Q: What does one-shot HSE06 on r²SCAN+rVV10 orbitals and geometries give for a slab model of the monoclinic HfO2 (110) surface (P21/c, free-standing, 8 cation layers) (H2O uptake: 2 per 38 Å² per face) (remark: not checked against measurements)?
A: The E_form from bulk monoclinic P21/c and free molecular H2O at 0 K is 53.9 meV per cation.

Q: What does LAK give for SrNi2Ge2 (I4/mmm, no. 139) (r2SCAN-relaxed structure)?
A: The a-axis ρ₀λ figure of merit in the constant-mean-free-path approximation is 9.15 ×10⁻¹⁶ Ω m², the ρλ along the c axis at constant λ is 14.6 ×10⁻¹⁶ Ω m² and the constant-mean-free-path ρλ (harmonic mean over the three principal axes) is 10.4 ×10⁻¹⁶ Ω m².

Q: What does HSE06 ΔSCF on r²SCAN geometries give for an In atom (neighbours O at 2.07, 2.14, 2.23, 2.25 and 2.30 Å; H at 1.77 Å; nearest metal In at 3.00 Å; 1.77 Å from the defect) at interstitial H (charge -1; as H on metal; nearest metals In at 1.8 Å, In at 2.2 Å, In at 2.5 Å, In at 3.0 Å and In at 3.1 Å) in amorphous In-Ga mixed oxide with a molar In-to-Ga ratio of 3:1 (remark: not checked against measurements; a learned potential made the glass; usually not the lowest form at this charge; without the cell's charged background, about 0.2 eV higher per unit of positive charge)?
A: The XPS chemical shift ΔE_b of the In 3d level relative to its mean in the defect-free film is -0.56 eV.

Task: estimate the HSE06 on r²SCAN geometries result for an O atom (bonded to 3 Ga; 3.75 Å from the defect) at an O vacancy holding one H (charge +1; as H on metal; the missing O was bonded to 2 Ga and 1 Zn; nearest metals Ga at 1.9 Å, Ga at 2.0 Å, Ga at 3.2 Å, Ga at 3.3 Å and Zn at 3.5 Å) in amorphous Ga-Zn mixed oxide with a molar Ga-to-Zn ratio of 5:1 (remark: such values missed their lab check; a learned potential made the glass).
Answer: electric quadrupole coupling constant C_Q of the O-17 nucleus 6.89 MHz

Task: estimate the rev-vdW-DF2 result for the reaction SiI2* → SiI* + I* on Si-terminated C54-TiSi2(111) (remark: not checked against measurements).
Answer: reaction energy relative to isolated adsorbed species, without coadsorbate interactions -0.15 eV

Q: What does r²SCAN+rVV10 with PBEsol's Born charges and ε∞ give for Sn-substituted perovskite SrTiO3 (7 Sn on Ti sites per 8 formula units) (one SQS supercell relaxed to zero stress, P-1 symmetry, a_pc ≤ b_pc ≤ c_pc, monodomain, fixed-strain response at T = 0 K) (remark: this method missed its lab check; omits the quantum motion that keeps real SrTiO3 non-polar)?
A: The smallest principal component of the static permittivity tensor is 18.7, the intermediate principal static relative permittivity is 19.9 and the largest principal component of the total (electronic + ionic) static dielectric tensor is 23.0.

Q: What does HSE06 ΔSCF on r²SCAN geometries give for an O atom (neighbours Ga at 1.81 Å (which has 2 O), Zn at 1.95 Å (4 O), Zn at 1.96 Å (4 O); 2.84 Å from the defect) at an O vacancy holding one H (charge -1; as H on metal; the missing O was bonded to 2 Ga and 1 Zn; nearest metals Ga at 1.7 Å, Ga at 1.8 Å, Zn at 3.1 Å, Zn at 3.3 Å and In at 3.4 Å) in amorphous InGaZnO4 of low density (5.24 g/cm³) (remark: not checked against measurements; a learned potential made the glass; metals trap two of the electrons, and in HSE06 such forms are almost never as stable as charge +1; without the cell's charged background, about 0.2 eV higher per unit of positive charge)?
A: The XPS chemical shift ΔE_b of the O 1s level relative to its mean in the defect-free film is -0.40 eV.

Q: What does B2GP-PLYP-D3(BJ)//ωB97X-D3(BJ) give for gaseous WOI2 (name: diiodooxotungsten) (remark: the singlet is spin-contaminated, so the true gap may differ much)?
A: The triplet-to-singlet electronic energy change is 0.16 eV.

Q: What does transition-state theory on ωB97M-V//r²SCAN+rVV10 give for the reaction O-H* + TiCl4 → O-TiCl3* + HCl on amorphous TiO2 surface bearing 4.1 OH groups per nm² (cell footprint 1.46 nm², gas pressure set to 10 Pa) (remark: r2SCAN+rVV10 missed its lab check on sticking probabilities; a higher saddle may lie on the way; one patch of a glass that a learned potential made)?
A: The log10 k_r (reverse reaction, k_r in s⁻¹) at 250 °C is 9.5 and the base-10 logarithm of the reactive sticking coefficient, 250 °C is 0.0.

Task: estimate the PBE0-D3(BJ)//ωB97X-D3(BJ) result for the gas-phase dissociative ionization e⁻ + Re(O)Me → ReMe + O⁺ + 2 e⁻ (remark: not checked against measurements; includes a large, rough spin-orbit shift).
Answer: thermodynamic energy threshold E_thr at 0 K 20.25 eV

Task: estimate the rev-vdW-DF2 result for H2(a) → 2 H(a) over Ir(111) predosed with F to 7.8 atoms/nm² (supercell area of 1.03 nm²) (remark: not checked against measurements; an adsorbed state may be short-lived).
Answer: reaction energy relative to isolated adsorbed species, without coadsorbate interactions -0.21 eV

Q: What does r²SCAN+rVV10 give for an inhibitor layer of (dimethylamino)trimethylsilane (bound by SiMe3(NMe2) + H* → SiC3H9* + C2H7N) on Ge(100) (2×1) reconstructed surface with every dimer atom capped by one H (surface cell area 1.28 nm², 0.8 molecules nm⁻²) (remark: this layer may not form)?
A: The HOMO level of the slab relative to vacuum is -4.60 eV and the conduction-band edge of the slab with respect to the vacuum level is -3.22 eV.

Task: estimate the r²SCAN-D4//ωB97X-D3(BJ) result for the gas-phase dissociative ionization e⁻ + FeCp(SiH3)(CO)2 → FeCp(CO)2 + SiH3⁺ + 2 e⁻ (remark: not checked against measurements; the double hybrid and the other functionals disagree).
Answer: thermodynamic energy threshold E_thr at 0 K 10.85 eV

Q: What does HSE give for a Cr dopant on a Si site (Cr_Si) in alpha-quartz silicon(IV) oxide (P3221, no. 154) (charge -1, spin 3/2, about C2 symmetry, nucleus: O with 2 Si at 1.60 to 1.63 Å, 3.62 Å from the atom with the most spin, mean of 2 alike)?
A: The ¹⁷O HFC principal value A_ii (lowest in magnitude) is -0.47 MHz, the principal component of A(¹⁷O) with the second-largest magnitude is -0.50 MHz, the ¹⁷O A-tensor eigenvalue of largest magnitude is -1.20 MHz and the core correction A_1c to the ¹⁷O Fermi-contact hyperfine coupling is 0.02 MHz.

Task: estimate the optB88-vdW//rev-vdW-DF2 result for the reaction CH3NC(CH3)NCH2* → CH3NC(CH3)NCH* + H* on Co/Si-terminated CoSi(100) (remark: not checked against measurements).
Answer: reaction energy relative to isolated adsorbed species, without coadsorbate interactions 0.53 eV

Task: estimate the HSE06 on r²SCAN geometries result for a Ga atom (bonded to 4 O; 3.50 Å from the defect) at an O vacancy holding one H (charge -1; as H on metal; the missing O was bonded to 1 Ga and 3 Zn; nearest metals Ga at 1.5 Å, Zn at 1.7 Å, Zn at 1.8 Å, Zn at 2.0 Å and Ga at 3.3 Å) in amorphous Ga-Zn mixed oxide with a molar Ga-to-Zn ratio of 1:1 (remark: such values missed their lab check; a learned potential made the glass; metals trap two of the electrons, and in HSE06 such forms are almost never as stable as charge +1).
Answer: ⁷¹Ga QCC (C_Q) 13.7 MHz

Task: estimate the rev-vdW-DF2 with HSE06 band edges result for interstitial Fe in 4H-SiC (P63mc) (with the pure elements as reservoirs) (remark: a lower state may be missing; not checked against measurements).
Answer: formation energy with the Fermi level at midgap 5.19 eV and favoured charge state with the Fermi energy at the middle of the band gap 0.00 e

Task: estimate the RPBE//rev-vdW-DF2 result for the CH3C(O)CCCH2* ⟶ CH3CCCCH2* + O* dissociation on the mixed Ru/Si-terminated (110) facet of RuSi (CsCl type).
Answer: reaction barrier measured from the adsorbed reactant 1.21 eV

Task: estimate the rev-vdW-DF2 result for the band of the rock of CH3 bonded to three Ru (the lower in wavenumber of 2 such; one mode per cell) at the reacting site before the step Me* + H* → CH4 (earlier: CH4 dissociates at a bond to H) on bare Ru(0001) (1.0 nm² cell) (remark: not checked against measurements).
Answer: infrared intensity per cell for polarization perpendicular to the surface 0.1 km/mol

Q: What does r²SCAN+rVV10 give for the reaction Mo(CO)6 → Mo(CO)5* + CO at a full inhibitor layer of butyl(dimethylamino)dimethylsilane (bound by SiMe2(nBu)(NMe2) + H* → SiC6H15* + C2H7N; 2.7 per nm²), less one molecule per cell, on amorphous Al2O3 surface bearing 7.2 OH groups per nm² (surface cell area 1.11 nm²) (remark: one patch of a glass that a learned potential made; the reference layer relaxed to a lower form; the slab has a lower form)?
A: The reacting Mo···O separation at the transition state is 2.53 Å and the reacting Mo···C separation at the transition state is 2.60 Å.

Task: estimate the r²SCAN+rVV10 on r²SCAN geometries result for amorphous Ta3N5 with one added Ru atom (cell average, taking the minimum-energy configuration from each cell) (remark: not checked against measurements; a learned potential made the glass; charge or spin leaves the guest in some cells).
Answer: (+1/+2) double donor level above the valence band 1.30 eV and (0/+1) donor level above the valence band 1.43 eV

Q: What does r²SCAN give for a free-standing 1.68 nm diameter [100] nanowire of Cu (Fm-3m) (69 atoms per repeat) (remark: this method missed its lab check on elements' work functions)?
A: The Φ is 4.30 eV.

Q: What does ωB97X-D3(BJ) give for the gas-phase reaction RuO4 + Si(OH)(NH2)3 → RuO3(OSi(NH2)3)(OH) (second reactant: a molecular model of a silanol on nitride; surface modeled: silicon nitride) (remark: a species has a lower, rearranged form)?
A: The hydrogen–oxygen distance across the broken bond in the product is 2.17 Å, the Mayer bond order of the broken H-O bond in the product is 0.00, the new Ru–O bond length in the product is 1.94 Å, the Ru-O Mayer BO (bond formed, product) is 0.80, the new H–O bond length in the product is 0.99 Å and the H-O Mayer BO (bond formed, product) is 0.90.

Q: What does ωB97X-D3(BJ) give for gaseous OsO (name: osmium monoxide) (remark: a ground state's spin is unsure; lacks the spin-orbit correction)?
A: The interatomic distance d(Os-O) is 1.624 Å.

Q: What does scalar-relativistic PBE0 give for a pair of neutral Si and S atoms in vacuum (lowest-energy state found, with respect to the isolated atoms) (remark: not checked against measurements)?
A: The interaction energy at a separation of 0.9 Å is 90.33 eV, the interaction energy at a separation of 1 Å is 60.57 eV, the interaction energy at a separation of 1.1 Å is 39.01 eV, the interaction energy at a separation of 1.2 Å is 23.19 eV, the interaction energy at a separation of 1.3 Å is 12.05 eV and the interaction energy at a separation of 1.4 Å is 4.546 eV.

Task: estimate the rev-vdW-DF2 result for I in place of one Ti atom 1.3 Å below the Al-terminated γ-TiAl(110) surface (indices of the four-atom cell, I relaxes off the site) (remark: this method missed its lab check on pure metals; metastable, as the impurity lies lower away from the site).
Answer: substitution energy of I for Ti (I referenced to gas-phase HI minus ½ H2, Ti to solid Ti) 0.51 eV and energy of segregation from the corresponding site 4.2 Å deep to this site (negative if favorable) -2.13 eV

Q: What does HISS give for dangling bond on a silicon atom with two Si and one O nearest neighbors, in the vicinity of the SiO2/Si(001) interface (1.2 Å into the Si from interface 1, total charge 0, reaction: Si• + HCl → Si-Cl + H) (remark: one path at one site in one model; the released atom ends up bonded, not free; an end point may not be fully relaxed; the path dips below its start; not checked against measurements)?
A: The energy of the initial state with respect to the neutral dangling bond plus free HCl is 0.43 eV.

Q: What does GGA-PBEsol give for a twin boundary on the (22-41) plane of WC-structure WC (remark: not checked against measurements)?
A: The interfacial work of separation is 4.81 J m⁻².

Task: estimate the r²SCAN result for an O atom (bonded to 1 In and 3 Zn; to 2 In and 2 Zn without the defect; 3.83 Å from the defect) at an O vacancy holding two H (charge 0; as two H on metals; the missing O was bonded to 1 In and 3 Zn; nearest metals Zn at 1.8 Å, In at 2.1 Å, Zn at 2.1 Å, Zn at 2.6 Å and Zn at 3.5 Å) in amorphous indium gallium zinc oxide with an atomic ratio of In:Ga:Zn = 1:1:2 (remark: such values missed their lab check; a learned potential made the glass).
Answer: electric quadrupole coupling constant C_Q of the O-17 nucleus -2.10 MHz and quadrupolar asymmetry parameter η_Q 0.29

Task: estimate the r²SCAN result for a C–B defect pair (C_i–B_Si) in diamond cubic elemental silicon (charge 0, C2v symmetry, local vibrational mode: the 2nd highest of 4).
Answer: fractional contribution of the defect's carbon atom to the kinetic energy of the mode 0.80, greater of the fractional contributions to the mode kinetic energy from the 2 Si neighbours 1.87 Å away from the C of the defect 0.10, kinetic energy fraction of the mode localized on the smaller contributor of the 2 Si neighbors at 1.87 Å from the defect C 0.10 and tilt of the defect C atom's oscillation direction away from ⟨110⟩ 0 deg

Task: estimate the optB88-vdW//r²SCAN+rVV10 result for bis(ethylcyclopentadienyl)ruthenium adsorbed on a full inhibitor layer of 3-hexyne (bound by hexyne → C6H9* + ½ H2; 2.8 per nm²), less one molecule per cell, on clean TiN(100) (surface cell area 1.78 nm²) (remark: not checked against measurements; its electronic state is in doubt).
Answer: ΔE_ads for the molecularly adsorbed state (negative = stable) -1.23 eV

Q: What does CCSD(T)//ωB97X-D3(BJ) give for the gas-phase EI fragmentation SnHCl2 + e⁻ → [SnHCl]⁺ (rearrangement ion) + Cl + 2e⁻ (remark: not checked against measurements)?
A: The thermodynamic energy threshold E_thr at 0 K is 10.93 eV.